DFT results

PBEsol gives wurtzite AlN with Sc on 41.7% of the cation sites, with the dopants filling adjacent basal planes in turn (stress-free, Al28Sc20N48 cell) a static relative permittivity ε_r normal to c at constant strain of 10.61 and a static dielectric constant parallel to c at constant strain, ε_∥^S of 12.40.

HSE06 gives scandium-doped wurtzite GaN, 25% of cation sites, column-ordered along the c direction (variable-cell relaxation to zero stress, Ga₃₆Sc₁₂N₄₈ supercell) (remark: not checked against measurements) a static relative permittivity ε_r normal to c at constant strain of 10.09 and a static dielectric constant parallel to c at constant strain, ε_∥^S of 11.79.

PBEsol gives wurtzite AlN with Li on 8.33% of the cation sites and Hf on 16.7% of the cation sites (stress-free, one quasi-random Al36Hf8Li4N48 cell) a static relative permittivity ε_r normal to c at constant strain of 9.74 and a static dielectric constant parallel to c at constant strain, ε_∥^S of 12.60.

HSE06 gives wurtzite Al0.67Sc0.33N with As on 4.17% of the anion sites (stress-free, one quasi-random Al32Sc16N46As2 cell) a static relative permittivity ε_r normal to c at constant strain of 9.81 and a static dielectric constant parallel to c at constant strain, ε_∥^S of 12.61.

LDA gives (Ca, Hf)-codoped w-AlN with Ca on 8.33% and Hf on 8.33% of cation sites ((0001) epitaxial film, -3% biaxial strain, alloy modeled by one Al₄₀Ca₄Hf₄N₄₈ SQS) (remark: not checked against measurements) a static relative permittivity ε_r normal to c at constant strain of 8.85 and a static dielectric constant parallel to c at constant strain, ε_∥^S of 10.73.

r²SCAN predicts that Sc-substituted wurtzite GaN (8.33% cation-site substitution) ((0001) epitaxial film, +3% biaxial strain, alloy modeled by one Ga₄₄Sc₄N₄₈ SQS) (remark: not checked against measurements) has a static relative permittivity ε_r normal to c at constant strain of 10.91 and a static dielectric constant parallel to c at constant strain, ε_∥^S of 11.90.

HSE06 gives wurtzite AlN with Fe on 4.17% of the cation sites (stress-free, one quasi-random Al46Fe2N48 cell) a static relative permittivity ε_r normal to c at constant strain of 7.93 and a static dielectric constant parallel to c at constant strain, ε_∥^S of 9.39.

r²SCAN gives Ca-substituted wurtzite Zn₀.₆₇Mg₀.₃₃O (8.33% cation-site substitution) (zero pressure, one Zn₂₈Mg₁₆Ca₄O₄₈ SQS) (remark: not checked against measurements) a static relative permittivity ε_r normal to c at constant strain of 7.32 and a static dielectric constant parallel to c at constant strain, ε_∥^S of 8.57.

r²SCAN predicts that wurtzite-type Al₀.₇₅Sc₀.₂₅N doped with beryllium on 2.08% of the cation sites and oxygen on 2.08% of the anion sites (zero pressure, one Al₃₅Sc₁₂BeN₄₇O SQS) has a static relative permittivity ε_r normal to c at constant strain of 9.02 and a static dielectric constant parallel to c at constant strain, ε_∥^S of 12.00.

LDA predicts that Mg-substituted wurtzite ZnO (16.7% cation-site substitution) ((0001) epitaxial film, 0% biaxial strain, alloy modeled by one Zn₄₀Mg₈O₄₈ SQS) (remark: not checked against measurements) has a static relative permittivity ε_r normal to c at constant strain of 8.33 and a static dielectric constant parallel to c at constant strain, ε_∥^S of 9.17.

r2SCAN+rVV10 gives titanium-doped wurtzite Al₀.₇₅Sc₀.₂₅N (18.8% of the cation sites) with 6.25% compensating cation vacancies (zero pressure, one Al₂₄Sc₁₂Ti₉N₄₈ SQS) a static relative permittivity ε_r normal to c at constant strain of 11.24 and a static dielectric constant parallel to c at constant strain, ε_∥^S of 21.51.

r²SCAN gives hafnium-doped wurtzite Al₀.₇₅Sc₀.₂₅N (6.25% of the cation sites) with 2.08% compensating cation vacancies ((0001) epitaxial film, 0% biaxial strain, alloy modeled by one Al₃₂Sc₁₂Hf₃N₄₈ SQS) (remark: not checked against measurements) a static relative permittivity ε_r normal to c at constant strain of 9.49 and a static dielectric constant parallel to c at constant strain, ε_∥^S of 14.98.

r²SCAN predicts that In-doped wurtzite AlN with In on 25% of cation sites, filling adjacent (0001) planes one after another (variable-cell relaxation to zero stress, Al₃₆In₁₂N₄₈ supercell) has a static relative permittivity ε_r normal to c at constant strain of 8.99 and a static dielectric constant parallel to c at constant strain, ε_∥^S of 9.78.

PBEsol predicts that (Zn, Nb)-codoped w-GaN with Zn on 16.7% and Nb on 8.33% of cation sites (zero pressure, one Ga₃₆Zn₈Nb₄N₄₈ SQS) (remark: not checked against measurements) has a static relative permittivity ε_r normal to c at constant strain of 11.64 and a static dielectric constant parallel to c at constant strain, ε_∥^S of 13.19.

PBEsol gives Dy-substituted wurtzite GaN (16.7% cation-site substitution) (zero pressure, one Ga₄₀Dy₈N₄₈ SQS) (remark: not checked against measurements) a static relative permittivity ε_r normal to c at constant strain of 11.14 and a static dielectric constant parallel to c at constant strain, ε_∥^S of 13.07.

HSE06 predicts that (Zn, Ge)-codoped w-GaN with Zn on 16.7% and Ge on 16.7% of cation sites (zero pressure, one Ga₃₂Zn₈Ge₈N₄₈ SQS) (remark: not checked against measurements) has a static relative permittivity ε_r normal to c at constant strain of 9.77 and a static dielectric constant parallel to c at constant strain, ε_∥^S of 10.73.

HSE06 gives wurtzite GaN with Sr on 4.17% of the cation sites and Sn on 4.17% of the cation sites (stress-free, one quasi-random Ga44Sr2Sn2N48 cell) (remark: not checked against measurements) a static relative permittivity ε_r normal to c at constant strain of 9.69 and a static dielectric constant parallel to c at constant strain, ε_∥^S of 10.90.

r²SCAN predicts that (Zn, Si)-codoped w-AlN with Zn on 8.33% and Si on 8.33% of cation sites ((0001) epitaxial film, +2% biaxial strain, alloy modeled by one Al₄₀Zn₄Si₄N₄₈ SQS) (remark: not checked against measurements) has a static relative permittivity ε_r normal to c at constant strain of 8.60 and a static dielectric constant parallel to c at constant strain, ε_∥^S of 9.96.

PBEsol gives (Zn, Hf)-codoped w-AlN with Zn on 16.7% and Hf on 16.7% of cation sites ((0001) epitaxial film, -2% biaxial strain, alloy modeled by one Al₃₂Zn₈Hf₈N₄₈ SQS) (remark: not checked against measurements) a static relative permittivity ε_r normal to c at constant strain of 9.92 and a static dielectric constant parallel to c at constant strain, ε_∥^S of 12.80.

PBEsol gives wurtzite GaN doped with Mg on 18.8% of cation sites and charge-compensated by vacancies on 6.25% of the N sites (zero pressure, one Ga₃₉Mg₉N₄₅ SQS) (remark: not checked against measurements) a static relative permittivity ε_r normal to c at constant strain of 10.57 and a static dielectric constant parallel to c at constant strain, ε_∥^S of 11.67.

PBEsol gives Mg-substituted wurtzite BeO (16.7% cation-site substitution) (zero pressure, one Be₄₀Mg₈O₄₈ SQS) (remark: not checked against measurements) a static relative permittivity ε_r normal to c at constant strain of 7.43, a static dielectric constant parallel to c at constant strain, ε_∥^S of 8.71, an electronic dielectric constant in the basal plane of 3.12 and an electronic dielectric constant along [0001] of 3.18.

HSE06 predicts that wurtzite AlN with Ga on 8.33% of the cation sites and Gd on 8.33% of the cation sites (stress-free, one quasi-random Al40Ga4Gd4N48 cell) has a static relative permittivity ε_r normal to c at constant strain of 8.68 and a static dielectric constant parallel to c at constant strain, ε_∥^S of 10.18.

r2SCAN+rVV10 predicts that wurtzite Al0.67Sc0.33N with Ga on 16.7% of the cation sites ((0001) film at 0% biaxial strain, one quasi-random Al24Sc16Ga8N48 cell) (remark: not checked against measurements) has a static relative permittivity ε_r normal to c at constant strain of 9.73 and a static dielectric constant parallel to c at constant strain, ε_∥^S of 13.05.

r²SCAN predicts that wurtzite GaN with B on 2.08% of the cation sites (stress-free, one quasi-random Ga47BN48 cell) (remark: not checked against measurements) has a static relative permittivity ε_r normal to c at constant strain of 9.68 and a static dielectric constant parallel to c at constant strain, ε_∥^S of 10.68.

HSE06 gives (Mg, Si)-codoped w-Al₀.₇₅Sc₀.₂₅N with Mg on 4.17% and Si on 4.17% of cation sites (zero pressure, one Al₃₂Sc₁₂Si₂Mg₂N₄₈ SQS) a static relative permittivity ε_r normal to c at constant strain of 8.97 and a static dielectric constant parallel to c at constant strain, ε_∥^S of 12.05.

r²SCAN predicts that Y-substituted wurtzite GaN (16.7% cation-site substitution) ((0001) epitaxial film, -3% biaxial strain, alloy modeled by one Ga₄₀Y₈N₄₈ SQS) (remark: not checked against measurements) has a static relative permittivity ε_r normal to c at constant strain of 10.23 and a static dielectric constant parallel to c at constant strain, ε_∥^S of 11.82.

r2SCAN+rVV10 predicts that (Mg, Si)-codoped w-AlN with Mg on 16.7% and Si on 16.7% of cation sites ((0001) epitaxial film, +2% biaxial strain, alloy modeled by one Al₃₂Mg₈Si₈N₄₈ SQS) (remark: not checked against measurements) has a static relative permittivity ε_r normal to c at constant strain of 8.53 and a static dielectric constant parallel to c at constant strain, ε_∥^S of 9.75.

r2SCAN+rVV10 gives germanium-doped wurtzite AlN (18.8% of the cation sites) with 6.25% compensating cation vacancies (zero pressure, one Al₃₆Ge₉N₄₈ SQS) a static relative permittivity ε_r normal to c at constant strain of 8.21 and a static dielectric constant parallel to c at constant strain, ε_∥^S of 10.08.

PBEsol gives wurtzite AlN with Zn on 12.5% of the cation sites and Ge on 12.5% of the cation sites (stress-free, one quasi-random Al36Zn6Ge6N48 cell) a static relative permittivity ε_r normal to c at constant strain of 9.08 and a static dielectric constant parallel to c at constant strain, ε_∥^S of 10.47.

r2SCAN+rVV10 gives (Li, Zr)-codoped w-GaN with Li on 4.17% and Zr on 8.33% of cation sites (zero pressure, one Ga₄₂Zr₄Li₂N₄₈ SQS) (remark: not checked against measurements) a static relative permittivity ε_r normal to c at constant strain of 10.25 and a static dielectric constant parallel to c at constant strain, ε_∥^S of 11.89.

PBEsol gives B-substituted wurtzite AlN (4.17% cation-site substitution) ((0001) epitaxial film, -2% biaxial strain, alloy modeled by one Al₄₆B₂N₄₈ SQS) (remark: not checked against measurements) a static relative permittivity ε_r normal to c at constant strain of 8.11 and a static dielectric constant parallel to c at constant strain, ε_∥^S of 9.58.

r2SCAN+rVV10 gives wurtzite AlN with In on 33.3% of the cation sites ((0001) film at 0% biaxial strain, one quasi-random Al32In16N48 cell) (remark: not checked against measurements) a static relative permittivity ε_r normal to c at constant strain of 9.09 and a static dielectric constant parallel to c at constant strain, ε_∥^S of 10.43.